DFT results

a shorted capacitor of polar (Pca21) Hf0.5Zr0.5O2 (001) between Mo(110) electrodes, 8 cation planes thick, ordered alloy, bcc Mo strained to fit the film, abrupt single-domain model, polarization counted from cubic fluorite, with Pt in place of the metal of the electrode's first plane at its top interface, polarized away from the top interface, at the interface that the polarization points toward; r²SCAN+rVV10 (remark: not checked against measurements; an electrode reconstructed; the film reconstructed here); distance along the interface normal from the film's last cations to the 1st electrode layer 2.60 Å; rumpling of the electrode's first atomic plane 0.29 Å; areal Bader charge density of the nearer half of the electrode 0.70 e/nm²; average net Bader charge of the outermost O in the film -1.26 e; maximum height of the film's O atoms above its outermost cation plane 1.10 Å
wurtzite-structured Zn$_{0.67}$Mg$_{0.33}$O(0001) thin film with zirconium-terminated ZrB$_{2}$(0001) top and bottom electrodes shorted together, 8 cation planes thick, ordered alloy with zigzag chains of the rarer cation, AlB2-type ZrB2 strained to fit the film, single domain, at the interface that the polarization points away from; r²SCAN+rVV10 (remark: not checked against measurements; an interface reacted); distance along the interface normal from the film's last cations to the 1st electrode layer 2.66 Å; rumpling of the electrode's first atomic plane 0.04 Å; areal Bader charge density of the nearer half of the electrode 8.65 e/nm²; average net Bader charge of the outermost O in the film -1.40 e; maximum height of the film's O atoms above its outermost cation plane 1.51 Å
a shorted capacitor of polar (Pca21) Hf0.5Zr0.5O2 (111) between Ru(0001) electrodes, 6 cation planes thick, ordered alloy, hcp Ru strained to fit the film, abrupt single-domain model, polarization counted from cubic fluorite, with W in place of the metal of the electrode's first plane at its top interface, polarized away from the top interface, at the interface that the polarization points toward; r²SCAN+rVV10 (remark: not checked against measurements); distance along the interface normal from the film's last cations to the 1st electrode layer 2.78 Å; rumpling of the electrode's first atomic plane 0.16 Å; areal Bader charge density of the nearer half of the electrode -0.75 e/nm²; average net Bader charge of the outermost O in the film -1.27 e; maximum height of the film's O atoms above its outermost cation plane 0.78 Å
shorted MIM capacitor with a wurtzite Al$_{0.67}$Sc$_{0.33}$N(0001) dielectric and Mo(110) electrodes, 8 cation planes thick, ordered alloy with zigzag chains of the rarer cation, at -2% biaxial strain, bcc Mo strained to fit the film, abrupt single-domain model, at the interface that the polarization points toward; r²SCAN+rVV10 (remark: not checked against measurements; the electrode is strained by up to 6.3%); distance along the interface normal from the film's last cations to the 1st electrode layer 2.62 Å; rumpling of the electrode's first atomic plane 0.50 Å; areal Bader charge density of the nearer half of the electrode -3.68 e/nm²; average net Bader charge of the outermost N in the film -2.22 e; maximum height of the film's N atoms above its outermost cation plane -0.25 Å
short-circuited LaNiO$_{3}$(001)/wurtzite GaN(0001)/LaNiO$_{3}$(001) capacitor with NiO$_{2}$-terminated electrodes, 8 cation planes thick, cubic perovskite LaNiO3 strained to fit the film, single domain, at the interface that the polarization points away from; r²SCAN+rVV10 (remark: not checked against measurements; an electrode reconstructed; an interface reacted); distance along the interface normal from the film's last cations to the 1st electrode layer 2.04 Å; rumpling of the electrode's first atomic plane 3.12 Å; areal Bader charge density of the nearer half of the electrode -6.08 e/nm²; average net Bader charge of the outermost N in the film -0.80 e; maximum height of the film's N atoms above its outermost cation plane 3.24 Å
(0001)-oriented wurtzite Al$_{0.67}$Sc$_{0.33}$N between short-circuited titanium-terminated TiN(111) electrodes, 8 cation planes thick, ordered alloy with zigzag chains of the rarer cation, rock-salt TiN strained to fit the film, abrupt single-domain model, with Pt in place of the metal of the electrode's first plane at its top interface, polarized away from the top interface, at the interface that the polarization points away from; r²SCAN+rVV10 (remark: not checked against measurements; the electrode is strained by up to 5.6%; an electrode reconstructed); distance along the interface normal from the film's last cations to the 1st electrode layer 2.49 Å; rumpling of the electrode's first atomic plane 0.09 Å; areal Bader charge density of the nearer half of the electrode 0.48 e/nm²; average net Bader charge of the outermost N in the film -1.85 e; maximum height of the film's N atoms above its outermost cation plane 0.67 Å
ferroelectric Pca2_1 Hf$_{0.5}$Zr$_{0.5}$O$_{2}$(001) film sandwiched between W(110) electrodes under short-circuit conditions, 8 cation planes thick, ordered alloy, bcc W strained to fit the film, abrupt single-domain model, polarization counted from cubic fluorite, with Pt in place of the metal of the electrode's first plane at its top interface, polarized away from the top interface, at the interface that the polarization points away from; r²SCAN+rVV10 (remark: not checked against measurements; an electrode reconstructed); distance along the interface normal from the film's last cations to the 1st electrode layer 3.17 Å; rumpling of the electrode's first atomic plane 0.07 Å; areal Bader charge density of the nearer half of the electrode 1.12 e/nm²; average net Bader charge of the outermost O in the film -1.18 e; maximum height of the film's O atoms above its outermost cation plane 1.21 Å
short-circuited TiN(111)/Hf$_{0.5}$Zr$_{0.5}$O$_{2}$(001)/TiN(111) capacitor with a polar Pca2_1 film and Ti-terminated electrodes, 8 cation planes thick, ordered alloy, rock-salt TiN strained to fit the film, abrupt single-domain model, polarization counted from cubic fluorite, with 1/2 O removed and 1/2 N added for each outermost cation at its top interface, polarized away from the top interface, at the interface that the polarization points away from; r²SCAN+rVV10 (remark: not checked against measurements; the film became distorted at an interface); distance along the interface normal from the film's last cations to the 1st electrode layer 2.77 Å; rumpling of the electrode's first atomic plane 0.15 Å; areal Bader charge density of the nearer half of the electrode 6.80 e/nm²; average net Bader charge of the outermost N in the film -1.80 e; average net Bader charge of the outermost O in the film -1.38 e; maximum height of the film's N atoms above its outermost cation plane 1.51 Å
a shorted capacitor of wurtzite AlN (0001) between Ag(001) electrodes, 8 cation planes thick, fcc Ag strained to fit the film, abrupt single-domain model, at the interface that the polarization points toward; r²SCAN+rVV10 (remark: not checked against measurements; the electrode is strained by up to 7.0%; an electrode reconstructed); distance along the interface normal from the film's last cations to the 1st electrode layer 2.38 Å; rumpling of the electrode's first atomic plane 0.19 Å; areal Bader charge density of the nearer half of the electrode -4.41 e/nm²; average net Bader charge of the outermost N in the film -2.39 e; maximum height of the film's N atoms above its outermost cation plane -0.59 Å
ferroelectric Pca2_1 ZrO$_{2}$(001) film sandwiched between W(110) electrodes under short-circuit conditions, 8 cation planes thick, bcc W strained to fit the film, abrupt single-domain model, polarization counted from cubic fluorite, with 1/2 O removed for each outermost cation at its top interface, polarized toward the top interface, at the interface that the polarization points away from; r²SCAN+rVV10 (remark: not checked against measurements); distance along the interface normal from the film's last cations to the 1st electrode layer 2.78 Å; rumpling of the electrode's first atomic plane 0.23 Å; areal Bader charge density of the nearer half of the electrode 2.96 e/nm²; average net Bader charge of the outermost O in the film -1.26 e; maximum height of the film's O atoms above its outermost cation plane 1.38 Å